[binary-encounter-Bethe (BEB) theory on Hartree-Fock orbitals with an ωB97M-V threshold] gaseous CH4, name: methane (remark: not checked against measurements): total electron-impact ionization cross section at 200 eV = 2.71 Å², total electron-impact ionization cross section at 500 eV = 1.57 Å², total electron-impact ionization cross section at 1000 eV = 0.944 Å²
[r2SCAN+rVV10] ZrCl4 on Cl-terminated Si(111), all top-layer Si dangling bonds capped by Cl, coverage 0.87 per nm², intact (remark: not checked against measurements): adsorption energy (negative if bound) = -0.34 eV
[harmonic transition-state theory on RPBE//rev-vdW-DF2] the reaction MoO2Cl2* → MoOCl2* + O* on Mo(321) precovered with 10.8 O per nm², 1.11 nm² cell (remark: the barrier may be far too high, as the path may not begin at the reactant's lowest pose; the saddle has no imaginary mode on a rigid slab; the layer rearranges into a higher form than its reference, and a lower one may exist; an earlier saddle may be higher; may be too fast, as any rise to the separated fragments isn't counted): log10 of the reaction probability per collision from the gas (300 °C, if the layer doesn't block it) = -7.9
[rev-vdW-DF2] interstitial F atom beneath the Mo3Si(110) surface with Si termination, 1.5 F atoms/nm², most stable site up to 2.15 Å deep (remark: this method missed its lab check on pure metals): absorption energy (F taken from gaseous HF minus ½ H2, negative if exothermic) = 4.06 eV, energy relative to F on the surface = 5.22 eV
[DD-PBE0 on HSE06 geometries] alpha-quartz silicon dioxide, aluminum substituting for silicon (Al_Si), charge +1, spin 1, about C2 symmetry, nucleus: Si with 4 O at 1.60 to 1.63 Å, 3.87 Å from the atom with the most spin, mean of 2 alike (remark: HSE06, which gave the structure, may spread the hole too far; the isotropic part lacks core polarization): isotropic ²⁹Si hyperfine coupling a = 1.02 MHz, axial ²⁹Si hyperfine coupling b (A∥ = a + 2b) = -0.23 MHz
[harmonic transition-state theory on r2SCAN+rVV10//rev-vdW-DF2] the reaction C2H4* → CH2CH* + H* on Rh(111) precovered with 4.0 CH per nm², 1.01 nm² cell (remark: the same calculation in rev-vdW-DF2 missed its lab check on clean surfaces' barriers; the slab's lower magnetic state isn't used): log10 of the forward rate constant in s⁻¹ (200 °C) = 10.2, log10 of the forward rate constant in s⁻¹ (300 °C) = 10.5, log10 of the forward rate constant in s⁻¹ (400 °C) = 10.8, log10 of the backward rate constant in s⁻¹ (300 °C, per site at unit coverages) = 8.8
[rev-vdW-DF2] Ni(Me-amd)2 adsorbed on Al/Ni-terminated NiAl(110), Me-amd: N,N'-dimethylacetamidinate (remark: this method missed its lab check): adsorption energy (negative if bound) = -3.33 eV, formation energy (against Ni(s), CH4(g), NH3(g) and H2(g)) = 7.11 eV
[r2SCAN+rVV10] a 2-atom Sb cluster on bare monoclinic HfO2(-111), lowest form found, unreacted with the surface (remark: this method missed its lab check): binding energy per atom against isolated adatoms (positive if bound) = 0.92 eV, energy to detach one atom as an isolated adatom = 1.84 eV, binding energy per atom against free atoms (positive if bound) = 2.14 eV
[PBE0-D3(BJ)//ωB97X-D3(BJ)] reaction GaFI(g) + e⁻ → GaI⁺(g) + F⁻(g) + e⁻ (remark: not checked against measurements): thermochemical threshold energy at 0 K = 9.04 eV
[ωB97M-V/SMD//B3LYP-D4] the aqueous cleavage of the Si-N bond of Si(OH)3-NHSiH3 (a cluster model of silicon nitride) by water (helped by ethylenediamine), 3 further explicit waters, etchant at 1 mol/L, associative path (remark: this method missed its lab check): electronic energy of the product complex relative to the separated reactants = -80.5 kJ/mol
[PBEsol ΔSCF on r2SCAN+rVV10 geometries] CoSi2(111) without adsorbates, its outer trilayer consisting of one Co plane between two Si planes, O atom (bonded to C, and to Si of the surface; O-C 1.28 Å, O-surface Si 1.82 Å) of intact adsorbed W(CO)6, coverage 0.91 per nm² (remark: its lab check passed, but had no case like this; partly dissociated, with a bond stretched by over 18%; at best metastable, as a reacted form is lower): core-level O 1s binding energy (from the Fermi level, calibrated to one measured line) = 532.21 eV
[PBEsol ΔSCF on r2SCAN geometries] hexagonal La2O3 (space group P-3m1), Si on La's site, charge -1, atom: Si with 3 O at 1.72 to 1.82 Å, part of the defect (remark: such values missed their lab check; the frozen core may make Si's shifts 10 to 20% too large): core-level Si 2p binding-energy shift (relative to Si on La's site at charge +1) = -1.43 eV
[r2SCAN-D4//ωB97X-D3(BJ)] gas-phase dissociative ionization e⁻ + InMe2(O2CH) → InMe2⁺ + O2CH + 2 e⁻ (remark: not checked against measurements): thermochemical threshold energy at 0 K = 10.27 eV
[CCSD(T)//PBE0-D3(BJ)] gas-phase reaction ZnMeEt → ZnHMe + C2H4 (remark: not checked against measurements): reaction enthalpy at 298 K = 105.7 kJ/mol
[scalar-relativistic r2SCAN] isolated neutral P–Ca diatomic system, lowest electronic state found: highest occupied orbital energy (0.45 Å apart) = -1.99 eV, highest occupied orbital energy (0.5 Å apart) = -2.38 eV, highest occupied orbital energy (0.6 Å apart) = -2.95 eV, highest occupied orbital energy (0.7 Å apart) = -3.24 eV, highest occupied orbital energy (0.8 Å apart) = -3.60 eV, highest occupied orbital energy (0.9 Å apart) = -3.12 eV
[HSE06 ΔSCF] SiO2 on (001)-oriented Si0.75Ge0.25 strained to match the silicon lattice, Si atom (bonded to 2 Si at 2.34 to 2.35 Å and 1 Ge at 2.39 Å; 0.0 Å from the defect's centre; 0.7 Å into the Si0.75Ge0.25 from the interface) at a Si dangling bond (backed by two Si and one Ge, a model of the Pb1 centre) (charge -1; 0.7 Å into the Si0.75Ge0.25 from the interface) in a stack (remark: atoms' shifts narrowly missed their lab check; one small model of the interface; the alloy is an ordered stand-in; the frozen core made Si's shifts 12% too large in test molecules): core-level Si 2p binding-energy shift (relative to the mean line inside the Si0.75Ge0.25 without the defect) = -1.63 eV
[r2SCAN-D4//ωB97X-D3(BJ)] gas-phase proton-transfer reaction InF3 + CH3OH → In(CH3O)F2 + HF: reaction enthalpy at 298 K = 23.9 kJ/mol
[HSE06 on r2SCAN+rVV10 geometries] polar orthorhombic (Pca21) ZrO2 with Gd on 3.12% of the cation sites, Ga on 3.12% of the cation sites and compensating vacancies on 1.56% of the O sites, stress-free, one quasi-random Zr30GdGaO63 cell, uniform polarization reversal with the polar and spacer layers swapping roles (remark: not checked against measurements): switching barrier = 26.8 meV per formula unit
[DFT-r2SCAN] amorphous InGaZnO4 of low density (4.75 g/cm³), Ga atom (bonded to 4 O; 3.67 Å from the defect) at an O vacancy (charge 0; the missing O was bonded to 3 In and 1 Ga; nearest metals In at 2.0 Å, Ga at 2.0 Å, In at 2.2 Å, In at 2.5 Å and Zn at 3.5 Å) (remark: such values missed their lab check; a learned potential made the glass; the sign means little, as η is near 1): quadrupole coupling C_Q of ⁷¹Ga = 23.3 MHz, field-gradient asymmetry η = 0.92
[scalar-relativistic r2SCAN] isolated neutral Ar–Te diatomic system, lowest electronic state found, positive if the Te end is positive: dipole moment (0.6 Å apart) = -2.51 D, dipole moment (0.7 Å apart) = -0.59 D, dipole moment (0.8 Å apart) = 0.23 D, dipole moment (0.9 Å apart) = -1.55 D, dipole moment (1 Å apart) = -3.75 D, dipole moment (1.1 Å apart) = -4.25 D
[ωB97M-V//PBE0-D3(BJ)] the gas-phase reaction SiH3(nBu) → SiH3 + nBu: bond dissociation enthalpy at 298 K = 360.5 kJ/mol, Gibbs energy of reaction at 298 K and 1 bar = 307 kJ/mol, Gibbs energy of reaction at 500 K and 1 bar = 271 kJ/mol, Gibbs energy of reaction at 700 K and 1 bar = 234 kJ/mol
[PBEsol on rescaled r2SCAN geometries] WSi2 (space group I4/mmm), free-standing 1.36 nm thick (110) film, 6 atomic layers (remark: this method missed its lab check on elements' work functions): work function = 4.38 eV
[B3LYP-D4/C-PCM] the second transition state in the aqueous oxidation of the Si-Si bond of Si(OH)3-SiH3 (a cluster model of silicon) by HO2⁻, 4 further explicit waters, etchant at 1 mol/L, multistep oxidation; at this point: Si-O forms, Si-Si breaks, O-O breaks and H transfer: Si-Si distance (bond to the leaving group) = 2.487 Å, magnitude of the imaginary frequency = 492 cm-1
[HSE06 on r2SCAN geometries] amorphous indium gallium zinc oxide with an atomic ratio of In:Ga:Zn = 1:1:2, O atom (bonded to 1 In, 2 Ga and 1 Zn; to 1 In and 2 Ga without the defect; 4.00 Å from the defect) at an O vacancy holding one H (charge -1; as H on metal; the missing O was bonded to 2 Ga and 1 Zn; nearest metals Ga at 1.6 Å, Zn at 2.0 Å, In at 3.0 Å, Zn at 3.2 Å and Zn at 3.4 Å) (remark: such values missed their lab check; a learned potential made the glass; it may ionize in a larger cell; metals trap two of the electrons, and in HSE06 such forms are almost never as stable as charge +1; includes a lasting rearrangement of the glass; the sign means little, as η is near 1): quadrupole coupling C_Q of ¹⁷O = -4.08 MHz
[LAK on r2SCAN geometries] amorphous oxide of In and Zn in the atomic ratio 1:3, Zn atom (bonded to 4 O; 2.92 Å from the defect) at an O vacancy (charge +2; the missing O was bonded to 3 In and 1 Zn; nearest metals In at 2.0 Å, In at 2.2 Å, In at 2.6 Å, Zn at 2.8 Å and Zn at 2.9 Å) (remark: such values missed their lab check; a learned potential made the glass; includes a lasting rearrangement of the glass; the sign means little, as η is near 1): quadrupole coupling C_Q of ⁶⁷Zn = 17.2 MHz
[r2SCAN+rVV10] single Li atom on unsupported pristine monolayer hexagonal BN at 6% equibiaxial tensile strain, where it lands: Bader charge of Li = 0.20 e, Hirshfeld moment of Li = 0.73 μB, net spin moment = 1 μB, shortest Li-N distance = 2.37 Å
[r2SCAN+rVV10] freestanding GaN thin film with (10-10) orientation and 6 cation layers derived from the wurtzite structure (P63mc), at -2% biaxial strain, bare (remark: not checked against measurements): surface energy (mean of both faces, relative to the equally strained crystal) = 2.2 J/m², energy relative to the bulk wurtzite (P63mc) phase without strain = 391.2 meV per cation, energy of the equally strained crystal that it was cut from relative to the bulk wurtzite (P63mc) phase without strain = 21.6 meV per cation, magnitude of the difference between its faces' vacuum levels = 0.00 eV
[DFT-PBEsol] ZrO2 in the monoclinic P21/c phase, clamped to the polar phase's (001) plane at +2% biaxial strain, in its own lowest orientation (remark: not checked against measurements): energy relative to the polar Pca21 film = -83.5 meV per formula unit
[LAK on r2SCAN geometries] amorphous In-Ga oxide (In:Ga = 1:2), O atom (bonded to 2 In and 1 Ga; 2.84 Å from the defect) at an O vacancy (charge +2; the missing O was bonded to 2 In and 1 Ga; nearest metals Ga at 2.1 Å, In at 2.4 Å, In at 2.7 Å, Ga at 3.0 Å and Ga at 3.4 Å) (remark: such values missed their lab check; a learned potential made the glass): quadrupole coupling C_Q of ¹⁷O = 4.97 MHz
[r2SCAN with a full core hole] amorphous indium gallium zinc oxide with an atomic ratio of In:Ga:Zn = 10:1:1, O atom (neighbours In at 2.17 Å (which has 6 O), In at 2.23 Å (6 O), In at 2.23 Å (6 O), In at 2.28 Å (5 O)), defect-free, quenched sample 1, 1 eV broadening, energy scale calibrated to ZnO's measured peak (remark: not checked against measurements; a learned potential made the glass): peak cross-section of the O K-edge absorption (1st of 2 peaks) = 1.15 Mb, peak cross-section of the O K-edge absorption (2nd of 2 peaks) = 0.97 Mb
[r2SCAN-D4//ωB97X-D3(BJ)] dissociative ionization of gaseous C2F5 by electron impact to give CF3 + CF2⁺ + 2 e⁻, parent molecule: pentafluoroethyl radical (remark: not checked against measurements): thermochemical threshold energy at 0 K = 13.58 eV
[optB88-vdW//rev-vdW-DF2] RuH2 adsorbed on Ru/Si-terminated CsCl-type RuSi(110) (remark: the same calculation in rev-vdW-DF2 missed its lab check): formation energy (against Ru(s) and H2(g)) = 0.76 eV